First-principles data

With DFT (r2SCAN), we obtain for substitutional N at the O site in a-InGaZnO with In:Ga:Zn = 1:3:2 (charge 0, with N bonded to Ga at 1.89 Å, Zn at 1.96 Å, Zn at 1.98 Å, Zn at 2.14 Å) (remark: a learned potential made the glass) a Bader charge q_Bader of that N of -1.27 e.

With DFT (r2SCAN), we obtain for an O atom (bonded to 1 In, 1 Ga and 2 Zn; 3.27 Å from the defect) at interstitial H (charge -1; as a hydroxyl; nearest metals Ga at 2.5 Å, In at 2.6 Å, In at 2.8 Å, In at 2.8 Å and In at 3.1 Å) in low-density a-InGaZnO₄ (ρ = 5.24 g/cm³) (remark: such values missed their lab check; a learned potential made the glass; metals trap two of the electrons, and in HSE06 such forms are almost never as stable as charge +1) a ¹⁷O quadrupole coupling constant (C_Q) of -2.16 MHz and an EFG tensor asymmetry of 0.67.

With r2SCAN+rVV10, we obtain for the reaction O-H* + Hf(NMe2)4 → O-Hf(NMe2)3* + HNMe2 (Hf(NMe2)4 = tetrakis(dimethylamido)hafnium) at a full inhibitor layer of bis(dimethylamino)dimethylsilane (bound by SiMe2(NMe2)2 + H* → SiC4H12N* + C2H7N; 2.1 per nm²), less one molecule per cell, on a-SiO₂ with a surface OH coverage of 4.1 per nm² (1.45 nm² cell) (remark: not checked against measurements; from a constrained structure, not a true saddle; one patch of a glass that a learned potential made; the reference layer relaxed to a lower form; the slab has a lower form) an energy of the transition state with respect to the separated reactants of -0.63 eV and a reaction barrier from the adsorbed state of 0.14 eV.

With transition-state theory on rev-vdW-DF2//r2SCAN+rVV10, we obtain for the reaction RuCp2 → C10H9Ru* + H* (by C-H scission; RuCp2 = bis(cyclopentadienyl)ruthenium) at a full inhibitor layer of butanal (bound by butanal → C4H7O* + ½ H2; 3.8 per nm²) on clean Ru(0001) (1.57 nm² cell, gas at 10 Pa) (remark: not checked against measurements; the inhibitors move aside, over an unknown barrier; with estimated vibrations) an Arrhenius parameter Ea for the rate constant from the adsorbed state at 250 °C of 1.69 eV, a lg(k/s⁻¹) for the reaction starting from the adsorbed state, 250 °C of -4.2, a log10 of the rate constant of the reverse reaction in s⁻¹ at 250 °C of 0.3 and a base-10 logarithm of the reactive sticking coefficient, 250 °C of -15.7.

Calculations on Y(C₃H₂O₄)(H₂O)₅⁺ (aq) (capped trigonal prismatic, singlet, ligand bound by 2 carboxyl O; ligand, in any protonation state: malonate) with B3LYP-D4/C-PCM with no outer waters yield a length of the O–H bond to the most positive H atom of 0.971 angstrom, a vibrational zero-point energy of 453.3 kJ/mol and a coordination number of the Y center of 7.

Calculations on K replacing Mo (KMo) in 2H-molybdenum disulphide with r2SCAN+rVV10 (remark: a lower state may be missing; the spin is unsure) yield a N_unpaired (q = -2) of 1, a N_unpaired (q = -3) of 0.0 and a μ_K in the PAW sphere at defect charge state q = -2 of 0.02 μ_B.

Calculations on an inhibitor layer of benzenethiol (bound by PhSH + OH* → C6H5S* + H2O) on a-HfO₂ with a surface OH coverage of 6.7 per nm² (1.19 nm² cell) with r2SCAN+rVV10 (remark: this method missed its lab check on layers' densities and losses; one patch of a glass that a learned potential made; the full layer is unfavourable at 200 °C and 100 Pa) yield a θ_sat, until sites run out or further molecules gain over 0.7 eV less than the first of 4.2 molecules per nm².

With ωB97X-D3(BJ), we obtain for the reactant complex of the gas-phase protolysis RhCl(PF3)2 + HCOOH → Rh(HCOO)(PF3)2 + HCl (singlet) a Rh–Cl distance (bond broken in the reaction) of 2.36 angstrom, a Mayer bond order of the Rh–Cl bond broken in the reaction of 0.63, a H–O distance (bond broken in the reaction) of 1.01 angstrom, a Mayer bond order of the H–O bond broken in the reaction of 0.83, a Rh-O internuclear distance for the bond formed in going from reactants to products of 2.15 angstrom and a Mayer bond order of the new Rh–O bond made by the reaction of 0.25.

With DFT (PBEsol), we obtain for hexagonal LaZnGa intermetallic in P6₃/mmc (r2SCAN structure) a mean Fermi velocity vF of 4.47 ×10⁵ m/s.

Calculations on an ordered monolayer of the phosphonic acid C8H19O3P (R-PO(OH)2 → RPO3* + H2, R = octyl) on clean Mo(110) (4.77 molecules per nm², 1 per cell) with optB88-vdW on rev-vdW-DF2 geometries (remark: this kind of calculation missed its lab check; such changes were mostly too negative; noisy by about 0.05 eV) yield a work function change upon coating of -1.25 eV.

With HSE06 ΔSCF on r2SCAN+rVV10 geometries, we obtain for a C atom (in C12H33HfN4; bonded to 3 H and C; 3.8 Å above the adsorbate-free surface's top heavy atom; one of 3 alike) of reacted Hf(NEtMe)4 (turned into C12H33HfN4 (with H from the slab, on O)) on amorphous Al₂O₃ surface at a coverage of 7.2 OH per nm² (coverage 0.45 per nm²) (remark: its lab check passed, but had no case like this; one small patch, and a learned potential made the glass; the surface is metastable, as it has a lower form; other products may be lower) an EB(C 1s) (adsorbate-free surface E_vac = 0, calibrated to one experimental line) of 290.14 eV.

With DFT (r2SCAN), we obtain for substitutional S on the Sc sublattice at the Σ3 (112)/[1-10] STGB in L1_2 Al₃Sc (substituting for Sc 1.6 Å from the boundary plane, one solute atom per 1.64 nm²) (remark: not checked against measurements; the solute relaxes over 1 Å off that site) a segregation energy from substitutional solution in the Al₃Sc bulk (negative when the solute is bound) of -0.61 eV.

With DFT-LDA, we obtain for cation-codoped polar orthorhombic ZrO₂ containing In (6.25% of cation sites) and Ta (6.25% of cation sites) (stress-free, one quasi-random Zr28In2Ta2O64 cell, uniform polarization reversal through the tetragonal structure) (remark: not checked against measurements) a ΔEsw (switching barrier) of 40.0 meV per formula unit, an energy difference between the reversed and initial states at fixed dopant positions of -1.3 meV per formula unit and a ferroelectric polarization Ps along c, half of the total reversal 2P_s of 56.2 μC/cm2.

With DFT (PBEsol), we obtain for randomly distributed Cl_C substitutional defects in cubic tantalum carbide (TaC) in Fm-3m (12.0 per 100 lattice sites, or 24% of the C sites) (remark: the lattice partly rebuilt itself on relaxing; a cell changed shape, which a film might not allow; not fully relaxed) a g(EF), electronic density of states per atom at the Fermi level of 0.37 states/(eV atom).

Calculations on an O atom (in O2; bonded to O, and to Si of the surface) of reacted O3 (split into O (on Si) and O2 (on N and Si)) on beta-Si₃N₄ (0001) (clean surface) (coverage 0.67 per nm²) with r2SCAN on r2SCAN+rVV10 geometries (remark: the surface is metastable, as it has a lower form; other products may be lower) yield a Bader atomic charge q(O) in the electronic ground state of -0.86 e.

With PBEsol ΔSCF on r2SCAN geometries, we obtain for the N-Se pair (Nᵢ–Se(Si)) in c-silicon (charge +1, atom: Se with 4 Si at 2.41 to 3.08 Å, part of the defect) (remark: such values missed their lab check, which had only other elements; one k-point can split like atoms by about 0.3 eV; less sure, as charge may have moved towards the hole) a Se 3d core-level shift with respect to Se_Si in the 0 charge state of 0.38 eV.

With B3LYP-D4/C-PCM, we obtain for the second transition state in the aqueous cleavage of the Si-O bond of SiF3-OSi(OH)3 (a cluster model of SiO2) by water (helped by F⁻) (3 further explicit waters, etchant at 1 mol/L, associative path; at this point: Si-O breaks and H transfer) (remark: the vibrations don't confirm a saddle) a Si–O distance to the leaving group of 2.323 angstrom and an imaginary frequency magnitude of 20 cm⁻¹.